{"formula": "FePd4Au3", "sg": "P4/mmm", "xc": "r2SCAN", "permittivity at 633 nm (ε1)": -12, "permittivity at 633 nm (ε2)": 22}
{"formula": "PtSmGe₂", "sg": "Immm", "xc": "r2SCAN", "permittivity at 633 nm (ε1)": 5.2, "permittivity at 633 nm (ε2)": 19}
{"formula": "InAgMgY", "sg": "F4̄3m", "xc": "r2SCAN", "permittivity at 633 nm (ε1)": 0.78, "permittivity at 633 nm (ε2)": 15}
{"formula": "SnPd₉Ta₂", "sg": "P4/mmm", "xc": "r2SCAN", "permittivity at 633 nm (ε1)": 8.0, "permittivity at 633 nm (ε2)": 38}
{"formula": "La2SnAs", "sg": "Cmcm", "xc": "r2SCAN+rVV10", "permittivity at 633 nm (ε1)": 9.0, "permittivity at 633 nm (ε2)": 11}
{"formula": "AlGaV", "sg": "Cmmm", "xc": "r2SCAN", "permittivity at 633 nm (ε1)": 7.3, "permittivity at 633 nm (ε2)": 22}
{"formula": "MnCrAs₂", "sg": "P3̄m1", "xc": "r2SCAN", "permittivity at 633 nm (ε1)": 2.4, "permittivity at 633 nm (ε2)": 15}
{"formula": "Ga₇Ag₄Cu", "sg": "P3̄m1", "xc": "r2SCAN", "permittivity at 633 nm (ε1)": -27, "permittivity at 633 nm (ε2)": 22}